Simulation summary

| compound | symmetry | case | method | remark | result |
|---|---|---|---|---|---|
| baddeleyite (ZrO$_{2}$) | - | substitutional Re impurity at the Zr site (Re$_{\mathrm{Zr}}$), net spin 2 μB at charge +1 and 3 μB at charge 0 | HSE06 | a lower electronic state was found; the host also self-traps holes; such energies were too low in their lab check | E$_{em}$ for hole capture at q = 0 (vertical, if radiative) 1.57 eV; vertical absorption energy for exciting a valence band electron to the defect at charge +1 4.62 eV |
| orthorhombic (Pca2_1) Hf$_{0.5}$Zr$_{0.5}$O$_{2}$(111) ferroelectric capacitor with Ru(0001) electrodes at zero bias | - | 6 cation planes thick, ordered alloy, hcp Ru strained to fit the film, abrupt single-domain model, polarization counted from cubic fluorite, polarized from bottom to top, with one added H atom just under cation plane 3 from the bottom (by its place in the cubic fluorite), one per 45 Å², neutral cell, planes counted from the interface that the polarization points away from | r2SCAN+rVV10 | not checked against measurements | band shift ΔE in cation layer 1 (defective minus pristine, Fermi levels aligned) -0.18 eV; band shift ΔE in cation layer 2 (defective minus pristine, Fermi levels aligned) -0.47 eV; band shift ΔE in cation layer 3 (defective minus pristine, Fermi levels aligned) -0.62 eV; band shift ΔE in cation layer 4 (defective minus pristine, Fermi levels aligned) -0.42 eV; band shift ΔE in cation layer 5 (defective minus pristine, Fermi levels aligned) -0.22 eV; band shift ΔE in cation layer 6 (defective minus pristine, Fermi levels aligned) -0.04 eV |
| amorphous phase of In-Ga-Zn-O with 10:1:1 cation stoichiometry | - | O atom (bonded to 3 In; 3.54 Å from the defect) at an O vacancy (charge +2; the missing O was bonded to 4 In; nearest metals In at 2.3 Å, In at 2.4 Å, In at 2.4 Å, In at 2.8 Å and In at 3.4 Å) | LAK on r2SCAN geometries | such values missed their lab check; a learned potential made the glass; the sign means little, as η is near 1 | ¹⁷O quadrupole coupling C_Q (eQV_zz/h) 2.28 MHz |
| Ru(0001) (clean surface) | - | reaction [S]* + Ru(tmm)(CO)3 → [S]Ru(tmm)(CO)2* + CO (Ru(tmm)(CO)3 = tricarbonyl(trimethylenemethane)ruthenium) at a full inhibitor layer of benzenethiol (bound by PhSH → C6H5* + S* + ½ H2; 1.9 per nm²), 1.57 nm² cell | r2SCAN+rVV10 | not checked against measurements; an unconfirmed saddle | E$_{TS}$ relative to the separated reactants 0.90 eV; energy barrier with respect to the adsorbed state 1.54 eV |
| amorphous Ga-Zn-O with Ga:Zn = 2:1 | - | Ga atom (bonded to 4 O; 3.49 Å from the defect) at an O vacancy holding one H (charge -1; as H on metal; the missing O was bonded to 3 Ga; nearest metals Ga at 1.4 Å, Ga at 1.6 Å, Ga at 2.2 Å, Ga at 3.4 Å and Zn at 3.4 Å) | r²SCAN | not checked against measurements; a learned potential made the glass; metals trap two of the electrons, and in HSE06 such forms are almost never as stable as charge +1; without the cell's charged background, about 0.2 eV higher per unit of positive charge; with the core hole its sign may differ | ΔE$_{B}$(Ga 1s, initial state) with respect to the pristine-film Ga average -0.10 eV; initial-state contribution to the Ga 1s binding energy shift, referenced to the same atom with no defect present -0.31 eV |
| [NbOF(OH)$_{2}$(H$_{2}$O)$_{2}$](aq) + HF(aq) = [NbOF$_{2}$(OH)(H$_{2}$O)$_{2}$](aq) + H$_{2}$O | - | - | DLPNO-CCSD(T)/CBS//B3LYP-D4 plus ωB97M-V/SMD solvation with no outer waters | not checked against measurements, and ωB97M-V/SMD's mean absolute error on binding constants is 8.1 log units | log K at 25 °C 8.0 |
| Mo$_{3}$Si | Pm$\bar{3}$n, cubic | freestanding 0.43-nm-thick (100)-oriented thin film, 3 atomic layers, both faces Mo/Si-terminated, 300 K, current along the more conductive in-plane <100> axis | PBEsol on rescaled r2SCAN geometries | not checked against measurements | ballistic conductance per unit width 5.67 G₀/nm; ballistic electrical conductance divided by cross-section area 1.03 ×10¹⁵ S/m²; ballistic G/A as a fraction of the bulk value 1.27; relative conductivity σ/σ$_{bulk}$ (constant-τ approximation, same τ for both) 0.891; ratio of majority-spin to total ballistic conductance 48 % |
| argon–silver neutral-atom pair in isolation | - | lowest electronic state found, relative to the separate atoms | scalar-relativistic CCSD(T) | not checked against measurements | pair potential V(r) at r = 0.7 Å 532.4 eV; pair potential V(r) at r = 0.8 Å 315.4 eV; pair potential V(r) at r = 0.9 Å 192.7 eV; pair potential V(r) at r = 1 Å 122.4 eV; pair potential V(r) at r = 1.1 Å 80.31 eV; pair potential V(r) at r = 1.2 Å 53.66 eV |
| amorphous Ga-Zn-O with Ga:Zn = 5:1 | - | Ga atom (bonded to 4 O; 2.97 Å from the defect) at interstitial H (charge -1; as a hydroxyl; nearest metals Ga at 2.3 Å, Zn at 2.8 Å, Ga at 3.0 Å, Ga at 3.1 Å and Ga at 3.1 Å) | HSE06 on r2SCAN geometries | such values missed their lab check; a learned potential made the glass; metals trap two of the electrons, and in HSE06 such forms are almost never as stable as charge +1; the sign means little, as η is near 1 | nuclear quadrupole coupling constant C_Q of ⁷¹Ga -17.4 MHz |
| aqueous cleavage of the Si-O bond of Si(OH)2(O⁻)-OSiH3 (a cluster model of SiO2 in an alkali) by water (helped by H3PO4) | - | 3 further explicit waters, etchant at 1 mol/L, associative path | ωB97M-V/SMD//B3LYP-D4 | this method missed its lab check | electronic energy ΔE of the prereaction complex referenced to the free reactants -122.3 kJ mol⁻¹; ΔE$_{elec}$ of TS1 (Si-O formation) vs. separated reactants -84.1 kJ mol⁻¹; ΔE$_{elec}$ of the first intermediate (adduct) vs. separated reactants -92.5 kJ mol⁻¹; electronic energy of TS2 (H transfer) relative to the separated reactants -75.8 kJ mol⁻¹; ΔE$_{elec}$ of INT2 (adduct) vs. separated reactants -76.4 kJ mol⁻¹; electronic energy of the third transition state (hydrogen transfer) with respect to the separated reactants -68.7 kJ mol⁻¹ |
| gas-phase dissociative ionization e⁻ + Cu(acac)(CO) → Cu(acac) + CO⁺ + 2 e⁻ | - | acac: acetylacetonato | r2SCAN-D4//ωB97X-D3(BJ) | not checked against measurements | thermochemical onset at 0 K 15.90 eV |
| RhAl | Pm$\bar{3}$m, cubic | freestanding 1.89-nm-thick (110)-oriented thin film, 9 atomic layers | r²SCAN | - | separation of atomic planes 1 and 2 from the top after relaxation 2.109 Å; separation of atomic planes 2 and 3 from the top after relaxation 2.102 Å; separation of atomic planes 3 and 4 from the top after relaxation 2.105 Å |
| wurtzite AlN | - | substitutional Sb impurity at the Al site (Sb$_{\mathrm{Al}}$), neutral, 1e20 defects/cm³, averaged over directions | r2SCAN + T-matrix and Boltzmann transport | this method missed its lab check | lattice thermal conductivity (LTC) at T = 200 K 130 W m-1 K-1; lattice thermal conductivity (LTC) at T = 400 K 85.8 W m-1 K-1; lattice thermal conductivity (LTC) at T = 600 K 65.2 W m-1 K-1 |
| amorphous In-Zn-O with In:Zn = 1:1 | - | Zn atom (bonded to 4 O and 1 H; to 4 O without the defect; 1.74 Å from the defect) at an O vacancy holding one H (charge -1; as H on metal; the missing O was bonded to 1 In and 3 Zn; nearest metals Zn at 1.8 Å, Zn at 2.1 Å, In at 2.2 Å, Zn at 2.4 Å and Zn at 3.3 Å) | r²SCAN | not checked against measurements; a learned potential made the glass; it may ionize in a larger cell; metals trap two of the electrons, and in HSE06 such forms are almost never as stable as charge +1; without the cell's charged background, about 0.2 eV higher per unit of positive charge; with the core hole its sign may differ | ΔE$_{B}$(Zn 1s, initial state) with respect to the pristine-film Zn average 0.48 eV; initial-state contribution to the Zn 1s binding energy shift, referenced to the same atom with no defect present 0.59 eV |
| gas-phase reaction Al(C2H5)2Cp → Al(C2H5)2 + Cp | - | - | a collision-limit estimate on PBE0-D3(BJ) with Lindemann falloff | not checked against measurements | log k upper limit (base 10, k in s⁻¹) at 300 °C and 100 Pa N$_{2}$ -9.9 |
| gas-phase ion-pair formation e⁻ + hfac → CF3C(O)CHCO⁻ + CF3⁺ + e⁻ | - | parent molecule: the neutral radical of the hexafluoroacetylacetonato ligand | PBE0-D3(BJ)//ωB97X-D3(BJ) | not checked against measurements | thermochemical onset at 0 K 8.70 eV |